Formula; Symmetry; System; Method; Remark; E_f [eV]
hexagonal Hf₂Cr₃Ir; #194; neutral vacancy on the Ir sublattice, 36 atoms per supercell, pure elements as reference; r²SCAN+rVV10; doubtful: it includes the strain energy of another functional's geometry; 5.42
tetragonal Pd₄Cu₃As; #139; neutral Pd antisite on the As site, 32 atoms per supercell, pure elements as reference; optB88-vdW; doubtful: it includes the strain energy of another functional's geometry; 0.02
cubic RuCoGaSi; #216; neutral Ru antisite on the Co site, 32 atoms per supercell, pure elements as reference; LDA; doubtful: it includes the strain energy of another functional's geometry; -0.56
trigonal Sc₃IrGa₅; #157; neutral vacancy on the Ga sublattice (9-fold site), 27 atoms per supercell, pure elements as reference; PET-OMat-S (machine-learned potential); -; 1.63
triclinic In₆GaP₄As₃; #1; neutral Ga antisite on the P site (site 1 of 4), 28 atoms per supercell, pure elements as reference; r2SCAN; -; 2.29
trigonal Hf₂TaNb₃C₆; #164; neutral vacancy on the Nb sublattice (site 1 of 2), 36 atoms per supercell, pure elements as reference; HSE06; doubtful: it includes the strain energy of another functional's geometry; 6.56
Sc5Si2Bi; Fmmm; neutral Bi vacancy, 32-atom cell, from the pure elements; r2SCAN; -; 3.92
tetragonal PtPdAgAl; #99; neutral Pt antisite on the Al site, 32 atoms per supercell, pure elements as reference; PBEsol; -; 2.23